| Crystal | Symmetry | Case | Method | Computed band gap [eV] |
|---|---|---|---|---|
| Nb4TaC5 | I4/m | - | PBEsol+DMFT | 0.00 |
| Ni2CuTi5 | Imm2 | at the lattice parameters of Ni2CuAl5 | PBEsol | 0.00 |